DFT results

With DD-RSH-CAM, we obtain for oxygen at the antimony position (OSb) in ordered AlSb<sub>0.5</sub>As<sub>0.5</sub> in P-4m2 (ordered alloy) a d<sub>NN</sub>(O–Al) at q = +1 of 1.73 Å, an off-center distance of the O dopant, charge state +1 of 0.99 Å, a d<sub>NN</sub>(O–Al) at q = -1 of 1.72 Å and an off-center distance of the O dopant, charge state -1 of 1.23 Å.
With r2SCAN meta-GGA, we obtain for a C dangling bond (backed by three Si) with added NH2 near the interface of SiO2 on the polar faces of 4H-SiC (1.0 Å into the 4H-SiC from interface 2, the C face, (000-1), of 4H-SiC against SiO2) (remark: one site in one model; its depth differs with its charge; this method missed its lab check) a d(N-H), q = 0 of 1.006 Å, a harmonic N-H bond-stretching frequency, q = 0 of 3575 cm-1, an anharmonic nitrogen-hydrogen stretching wavenumber, charge 0 of 3418 cm-1, a harmonic N–²H stretching frequency, charge state 0 of 2613 cm-1 and an anharmonic N-D stretching frequency, charge state 0 of 2528 cm-1.
Calculations on the dissociation of adsorbed HCOOH into CHOH* and O* on Ru(0001) bearing 1.3 2,3-dimethyl-1,3-butadiene per nm² (1.59 nm² cell, dmbd: 2,3-dimethylbutadiene) with harmonic transition-state theory on RPBE//rev-vdW-DF2 (remark: any barrier to entering the layer is left out) yield a log10 γ (reaction probability per gas-phase collision with the surface, no blocking by the layer, 300 °C) of -11.6.
With PBEsol on r2SCAN geometries, we obtain for a lattice Al atom given an initial recoil energy in AlN in P6<sub>3</sub>mc (wurtzite (B4), 4-fold coordinated by N, 192-atom box at 0 K, initial momentum tilted about 3° from [10-10] and 59° from the bond vector toward a neighbor, with the N atom 3.6 Å ahead lying 0.5 Å off the recoil axis, one simulation with 97.2 eV transferred to the struck atom) (remark: not checked against measurements) a trajectory's peak potential energy above that of the defect-free crystal of 63.75 eV.
Calculations on a vacancy–beryllium defect pair (VGa–BeGa) in GaN (N↑ − N↓ equivalent to 2 μB at q = -2 and 1 μB at q = -3) with HSE06 hybrid DFT (remark: the pair isn't bound at some charges) yield a configuration coordinate displacement ΔQ for the -2/-3 transition of 1.66 amu^½ Å and a maximum displacement of any atom between the q = -2 and q = -3 geometries of 0.10 Å.
With r2SCAN+rVV10, we obtain for β-Si3N4(0001) with 6.0 NH2 and 6.0 NH per nm², after adsorbing 5.3 HF per nm² (1.50 nm² cell) a mean Bader charge of lifted surface N bonded to 1 H from the added atoms, before modification of -1.57 e and a mean net Bader charge after modification, lifted surface N atoms bonded to 1 added H atoms of -1.12 e.
Calculations on nitrogen at the oxygen position (NO) in zircon-type HfSiO<sub>4</sub> (N↑ − N↓ equivalent to 1 μB at q = 0 and 0 μB at q = -1) with HISS + one-dimensional multiphonon theory with HSE06 coupling (remark: other routes probably dominate; such values missed their lab check badly, and real capture can be far faster) yield a direct non-radiative multiphonon capture cross-section for holes at 300 K, defect initially in charge state -1 of 3e-20 cm².
With transition-state theory on PBEsol with r2SCAN+rVV10's prefactor, we obtain for Fe adatom at a close-packed Cu(100) step (remark: the same calculation in r2SCAN+rVV10 missed its lab check on barriers) a terrace diffusion hop rate per path at 25 °C of 8.3 s⁻¹, a terrace diffusion hop rate per path at 100 °C of 1800 s⁻¹, a terrace diffusion hop rate per path at 250 °C of 870000 s⁻¹ and a terrace diffusion hop rate per path at 400 °C of 2.6e+07 s⁻¹.